CsGdMgS₃ (Cmcm) / HSE / calculated least direct gap: 3.90 eV
Pd₃Au₃Ga₂ (P-62m) / r²SCAN / interband ε2 (0.5 eV): 77 / interband ε2 (0.75 eV): 42 / interband ε2 (1 eV): 21 / interband ε2 (1.25 eV): 13 / interband ε2 (1.5 eV): 15 / interband ε2 (2 eV): 9.7
Sr2Ga2Al (C2/m) / r²SCAN / elastic constant (C46): 3.5 GPa
Mg₃Pt₄Sn (I4/mmm) / r²SCAN / mean Bader charge (Mg): 1.63 e / mean Bader charge (Pt): -1.40 e / mean Bader charge (Sn): 0.72 e
Y₃In₃TiTe₈ (R-3m) / r2SCAN+rVV10 / elastic constant (C11): 63.4 GPa / elastic constant (C12): 15.1 GPa / elastic constant (C13): 17.7 GPa / elastic constant (C33): 49.5 GPa / elastic constant (C44): 28.3 GPa / elastic constant (C14): -10.7 GPa
Zr₂TaRh (P4/mmm) / r²SCAN (remark: metallic, and in good metals electrons carry most of the heat) / bulk over shear modulus: 3.00 / longitudinal sound speed: 4.70 km/s / transverse sound speed: 2.26 km/s / mean sound speed: 2.54 km/s / Debye temperature: 284 K / minimum lattice thermal conductivity: 0.72 W/(m K)
AuPSe (Pca2₁) / r2SCAN+rVV10 / shear modulus: 23.1 GPa / Young's modulus: 59.6 GPa / Poisson ratio: 0.29 / density: 7.70 g/cm³ / hydrostatic bulk modulus: 34.4 GPa / universal anisotropy index: 7.2
CuNi₂Ge₄O₁₂ (P-1) / r2SCAN+U / net magnetic moment: 0.00 μB/atom
Fe₂Co₃Ir₄ (C2/m) / r²SCAN / states at the Fermi level per eV per atom of its element (Fe 3d): 0.43 / states at the Fermi level per eV per atom of its element (Co 3d): 0.84 / states at the Fermi level per eV per atom of its element (Ir 5d): 0.87
Fe₃Ni (I4/mmm) / r²SCAN / states at the Fermi level per eV per atom of its element (Fe 3d): 0.41 / states at the Fermi level per eV per atom of its element (Ni 3d): 0.37
AcMn2O6 (P-31m) / r2SCAN+U / magnetisation: 0.51 T / spin polarisation at Fermi level: 100 %
YAgF4 (P4/mmm) / r²SCAN / mean Bader basin volume (Ag): 19.2 Å³ / mean Bader basin volume (Y): 12.0 Å³ / mean Bader basin volume (F): 13.5 Å³
KPtS₂O₉ (P-1) / r²SCAN / field gradient Vzz (K): 0.68 ×10²¹ V/m² / field gradient's asymmetry (K): 0.90 / quadrupole coupling size (K): 0.992 MHz / highest NQR line (K): 0.559 MHz
MnPd₆Sn (P4/mmm) / r²SCAN / interband ε2 (0.5 eV): 64 / interband ε2 (0.75 eV): 44 / interband ε2 (1 eV): 35 / interband ε2 (1.25 eV): 29 / interband ε2 (1.5 eV): 26 / interband ε2 (2 eV): 25
Sr₂Pd₄InSn₃ (P-4m2) / r²SCAN / states at the Fermi level per eV per atom of its element (Sr 4d): 0.51 / states at the Fermi level per eV per atom of its element (Pd 4d): 0.25 / states at the Fermi level per eV per atom of its element (In 5s): 0.055 / states at the Fermi level per eV per atom of its element (In 5p): 0.59 / states at the Fermi level per eV per atom of its element (Sn 5s): 0.053 / states at the Fermi level per eV per atom of its element (Sn 5p): 0.62
MnPd₄Sb (C2/m) / r²SCAN / states at the Fermi level: 0.38 per eV per atom
Ba₃Ca₄Mg (P4/mmm) / r²SCAN / formation energy: 0.01 eV/atom
TaMo₄Se₁₀ (P1) / r2SCAN+rVV10 / states at the Fermi level per eV per atom of its element (Ta 5d): 0.65 / states at the Fermi level per eV per atom of its element (Mo 4d): 0.67 / states at the Fermi level per eV per atom of its element (Se 4p): 0.12
TlBe₂MoF₈ (R-3) / HSE / sizes of the largest moments within atomic spheres (Mo): 1.78 μB
NaLiPaS₃ (P2₁/m) / r²SCAN / electron mass (along a): 8.7 m_e / electron mass (along b): 25 m_e
Zn₂Fe₂OTe₃ (P-4m2) / r²SCAN / nearest neighbours (Zn–O): 2.12 Å / nearest neighbours (Fe–Te): 2.60 Å
AlTa4Te8 (F-43m) / HSE / sizes of the largest moments within atomic spheres (Ta): 0.14 μB
V₂(PO₄)₃ (P-1) / r2SCAN+U / gap slope with pressure: 17.4 meV/GPa / calculated gap slope with log volume: -1.06 eV / calculated least direct gap slope with log volume: -0.50 eV / log moment slope with log volume: 0.48 / hydrostatic bulk modulus: 61.0 GPa
La₃Au₉In₂ (Immm) / r²SCAN / bulk modulus: 100 GPa